crystal, symmetry, case, method, remark, result
SrSc2O4, Pnma, -, r2SCAN meta-GGA, -, "r2SCAN-BTE κl ∥ a at room temperature 5.44 W/(m·K); κ_lat,b (300 K, BTE, r2SCAN) 11.10 W/(m·K); r2SCAN BTE lattice thermal conductivity along c at room temperature 4.91 W/(m·K); r2SCAN BTE mean free path Λ50 at 50% thermal conductivity accumulation at room temperature 26.3 nm; average lattice thermal conductivity κL at room temperature without isotope scattering (Boltzmann transport equation, r2SCAN) 7.18 W/(m·K); proportion of heat-carrying phonon scattering due to four-phonon interactions in an r2SCAN BTE calculation at room temperature 3.9 %"
LiFeP, "P4/nmm, tetragonal", "gap: HSE06, wavelength: 365, period: 100, width: 30, height: 150", "r²SCAN, with independent particles", -, film refractive index at 365 nm 2.17; film extinction coefficient at 365 nm 1.66
K2As2P, "Fmmm, orthorhombic", -, DD-RSH-CAM with spin-orbit coupling, -, calculated DD-RSH-CAM minimum direct gap minus fundamental gap 0.00 eV
ScRuB2, "Pnma, orthorhombic", (201) facet, r2SCAN meta-GGA, -, surface energy σ 2.54 J/m2
Na2US3, C2/m, -, r2SCAN meta-GGA, -, incompressibility 41 GPa
Gd2Ru2O7, Fd-3m, (110) surface, r2SCAN meta-GGA, -, work function 4.20 eV
Ga4SnSb2Te, I-42m, -, r²SCAN+rVV10, -, average volume per atom 28.9 Å3/atom
Hf5Al3N, "P63/mcm, hexagonal", -, r2SCAN meta-GGA, -, bandwidth of hyperbolic dispersion 0.00 eV; C* (CIE L*C*h) 7; L* colour parameter 78; a* value 1; CIE b* 7; minimum plasma energy over polarizations 2.06 eV
TbCu3S3, "R-3, rhombohedral", -, r2SCAN meta-GGA, -, static εr 15.5
MgHg2Se3, "Imm2, orthorhombic", -, r2SCAN meta-GGA, -, "r2SCAN-BTE κl ∥ a at room temperature 0.98 W/(m·K); κ_lat,b (300 K, BTE, r2SCAN) 0.47 W/(m·K); r2SCAN BTE lattice thermal conductivity along c at room temperature 0.68 W/(m·K); r2SCAN BTE mean free path Λ50 at 50% thermal conductivity accumulation at room temperature 10.4 nm; average lattice thermal conductivity κL at room temperature without isotope scattering (Boltzmann transport equation, r2SCAN) 0.71 W/(m·K); proportion of heat-carrying phonon scattering due to four-phonon interactions in an r2SCAN BTE calculation at room temperature 36.5 %"
Cu2CdSiSe3S, "Cm, monoclinic", -, "AMSET without the carriers' screening of phonons (r²SCAN's bands fitted to HSE06's, with spin-orbit coupling)", -, "AMSET hole drift mobility at room temperature 67 cm2/V·s; maximum p-type power factor at room temperature from AMSET 9.2 μW/(cm K²); AMSET-predicted Seebeck coefficient α at nh = 10¹⁹ cm⁻³ and T = 300 K 281 μV K⁻¹; figure of merit zT at room temperature and optimal hole doping, using an assumed value of κl 0.21; AMSET hole mobility along the second-best axis at room temperature 37 cm2/V·s; 1/τ_POP (holes, pure crystal, 300 K) 45.6 per ps"
Al2SiTe, "C2/m, monoclinic", -, "r²SCAN+rVV10 with independent particles and HSE06's gap, where absorption reaches 1 per μm", "by direct transitions alone, 1.28 eV above the indirect gap", E(α = 1 μm⁻¹) 1.93 eV